Computed values

HSE06 run on orthorhombic BeGeN2(0 1 0) [#33], 11.8 Å film finished: mean distance to the nearest neighbour = 1.737 Å, distance between the film's outermost nuclei = 10.31 Å, shortest distance between two atoms = 1.588 Å
HISS run on orthorhombic Sr3Al2Ge2(0 1 0) [#71], 7.2 Å film finished: work function = 3.35 eV
PBEsol run on NaAgPbSe2 [P2/c] finished: hole mass (harmonic mean over directions) = 0.528 m_e
r2SCAN run on CoPt3CuNi3 [C2] finished: formation energy = -0.11 eV per atom